First-principles data

optB88-vdW//rev-vdW-DF2 run on elementary step CH3CH2CHC* + * → CH3CHCHC* + H* on Ru(10-11) (remark: not checked against measurements) finished: ΔE of reaction with adsorbates at infinite separation = -0.41 eV
rev-vdW-DF2 run on elementary step AlH2Cl* + * → AlH2* + Cl* on Mo(110) (remark: this method puts whole depositions too far uphill) finished: ΔE of reaction with adsorbates at infinite separation = -0.22 eV